Calculated properties

| Compound | Case | Method | Remark | Result |
|---|---|---|---|---|
| β-Si3N4(0001) surface terminated with 6.0 NH2 and 6.0 NH per nm² | band of the antisymmetric N-H stretch of hydrogen-bonded NH2 bonded to Hf and Si (one mode per cell) at the reacting site before the step N-HfCl3* + N2H4 → N-HfCl2(NHNH2)* + HCl (earlier: HfCl4 binds at N-H and loses Cl as HCl), 1.5 nm² supercell | rev-vdW-DF2 | not checked against measurements | I_IR per cell (E ⊥ surface) 25 km/mol |
| amorphous SiO2 with 4.1 OH per nm² | band of the O-H stretch of hydrogen-bonded OH bonded to Si (one mode per cell) at the reacting site before the step O-H* + O-Ru(C5H5)* → (O)2Ru* + CpH (earlier: RuCp2 binds at O-H and loses Cp as CpH), 1.5 nm² cell | r2SCAN+rVV10 | not checked against measurements; one small patch, and a learned potential made the glass | I_IR per cell (E ⊥ surface) 9.4 km/mol |
| adsorbate-free Ru(0001) | band of the antisymmetric C-H stretch of CH3 bonded to Ru and Si (2 modes per cell) at the reacting site before the step SiMe3* → SiMe2* + Me* (earlier: SiMe3(NMe2) dissociates at its bond to NMe2), 1.0 nm² supercell | rev-vdW-DF2 | not checked against measurements | I_IR per cell (E ⊥ surface) 0.0 km/mol |
| clean Si0.75Ge0.25(001)(2×1) | band of the Si-H stretch of SiH bonded to three Si (one mode per cell) at the reacting site after the step AsH3(g) → AsH2* + H* (at the two atoms of one dimer (bare Si and bare Si)), 2.4 nm² supercell | rev-vdW-DF2 | not checked against measurements; the product may have lower forms | I_IR per cell (E ⊥ surface) 12 km/mol |
| adsorbate-free Rh(111) | band of the skeletal bend at CH bonded to two C and Rh (mixed with the skeletal bend at Rh bonded to two C and 9 Rh; the highest in wavenumber of 3 such; one mode per cell) at the reacting site before the step C5H5* + H* → CpH (earlier: CpH dissociates at a bond to H), 1.0 nm² supercell | rev-vdW-DF2 | not checked against measurements | I_IR per cell (E ⊥ surface) 0.1 km/mol |
| AlN(10-10) with 1 ML NH2 atop surface Al and 1 ML H atop surface N (one per site) | band of the Hf-N stretch of N bonded to two C and Hf (mixed with the rock of CH3 bonded to N; 2 modes per cell) at the reacting site after the step N-H* + Hf(NMe2)4 → N-Hf(NMe2)3* + HNMe2, 0.9 nm² supercell | rev-vdW-DF2 | not checked against measurements; the product may have lower forms | I_IR per cell (E ⊥ surface) 4.2 km/mol |
| bare monoclinic HfO2(-111) | band of the antisymmetric Mo-Cl stretch of Cl bonded to Hf and Mo (mixed with the skeletal bend at Mo bonded to four Cl and two O; one mode per cell) at the reacting site after the step MoCl5 → MoCl4* + Cl*, 1.3 nm² cell | r2SCAN+rVV10 | not checked against measurements; the product may have lower forms; less sure, as it couples to atoms that were held | I_IR per cell (E ⊥ surface) 0.3 km/mol |
| Si(001)-(2×1) surface terminated with chlorine except at the reaction site | band of the Si-Cl stretch of Cl bonded to Si (one mode per cell) at the reacting site after the step SiHCl3(g) → SiHCl2* + Cl* (at the two atoms of one dimer (bare Si and bare Si)), 2.4 nm² supercell | PBEsol | not checked against measurements; the product may have lower forms | I_IR per cell (E ⊥ surface) 0.3 km/mol |
| pristine α-Al2O3(0001) | band of the rock of CH3 bonded to Si (mixed with the Si-C stretch of CH3 bonded to Si; antisymmetric Si-C stretch of CH3 bonded to Si; the 4th highest in wavenumber of 4 such; 2 modes per cell) at the reacting site after the step SiMe3Cl → SiMe3* + Cl*, 1.4 nm² supercell | PBEsol | not checked against measurements; other bonds also changed, which the equation doesn't show; the product may have lower forms | I_IR per cell (E ⊥ surface) 2.4 km/mol |
| hydroxylated hexagonal La2O3(0001), with 10.0 OH per nm² | band of the bend of OH bonded to two La (mixed with the bend of OH bonded to three La; one mode per cell) at the reacting site after the step O-H* + HfCl4 → O-HfCl3* + HCl, 1.2 nm² cell | PBEsol | not checked against measurements; one of several forms of this termination; the product may have lower forms; less sure, as it couples to atoms that were held | I_IR per cell (E ⊥ surface) 5.0 km/mol |
| (001)-oriented Si0.25Ge0.75 (2×1 surface, H-capped apart from the active site) | band of the rock of SiH3 bonded to Si (mixed with the motion of the slab's own bonds; 4 modes per cell) at the reacting site after the step Si2H6(g) → SiH3* + SiH3* (at the two atoms of one dimer (bare Si and bare Si)), 2.5 nm² supercell | r2SCAN+rVV10 | not checked against measurements; the product may have lower forms | I_IR per cell (E ⊥ surface) 0.8 km/mol |
| adsorbate-free Ir(111) | band of the skeletal bend at B bonded to two F and Ir (mixed with the Ir-F stretch of F bonded to Ir; the lower in wavenumber of 2 such; one mode per cell) at the reacting site before the step F* + BF2* → BF3 (earlier: BF3 dissociates at its bond to F), 1.0 nm² supercell | rev-vdW-DF2 | not checked against measurements | I_IR per cell (E ⊥ surface) 2.0 km/mol |
| MgO(111) covered with bridging OH at 13.1 per square nanometre | band of the bend of OH bonded to Hf and three Mg (one mode per cell) at the reacting site after the step O-H* + Hf(NMe2)4 → O-Hf(NMe2)3* + HNMe2, 0.9 nm² supercell | PBEsol | not checked against measurements; the product may have lower forms | I_IR per cell (E ⊥ surface) 46 km/mol |
| adsorbate-free W(110) | band of the skeletal bend at W bonded to S and 10 W (mixed with the skeletal bend at S bonded to C and three W; W-S stretch of S bonded to C and three W; one mode per cell) at the reacting site after the step EtSH → SEt* + H* (EtSH dissociates at a bond to H), 1.1 nm² supercell | rev-vdW-DF2 | not checked against measurements; the product may have lower forms | I_IR per cell (E ⊥ surface) 0.0 km/mol |
| bare β-Ga2O3(010) | band of the antisymmetric C-H stretch of CH3 bonded to Si (4 modes per cell) at the reacting site after the step SiMe3(NMe2) → SiMe3* + NMe2*, 1.4 nm² cell | PBEsol | not checked against measurements; the product may have lower forms; rough, from few k-points | IR intensity per cell summed over both in-plane directions 57 km/mol |
| bare (110) surface of GaAs | band of the rock of CH3 bonded to N (mixed with the umbrella of CH3 bonded to Si; the higher in wavenumber of 2 such; one mode per cell) at the reacting site after the step SiMe3(NMe2) → SiMe3* + NMe2*, 1.4 nm² supercell | PBEsol | not checked against measurements; the product may have lower forms | I_IR per cell (E ⊥ surface) 1.8 km/mol |
| adsorbate-free Mo(110) | band of the symmetric N-H stretch of NH2 bonded to two Mo (2 modes per cell) at the reacting site after the step N2H4 → NH2* + NH2* (N2H4 dissociates at its N-N bond), 1.1 nm² supercell | rev-vdW-DF2 | not checked against measurements; the product may have lower forms | I_IR per cell (E ⊥ surface) 0.1 km/mol |
| OH-terminated monoclinic ZrO2(001) (7.5 bridging OH nm⁻²) | band of the rock of CH3 bonded to Si (mixed with the antisymmetric Si-C stretch of CH3 bonded to Si; bend of OH bonded to two Zr; the 3rd highest in wavenumber of 3 such; 2 modes per cell) at the reacting site after the step O-H* + SiMe3(NMe2) → O-SiMe3* + HNMe2, 1.1 nm² supercell | PBEsol | not checked against measurements; the product may have lower forms | I_IR per cell (E ⊥ surface) 9.0 km/mol |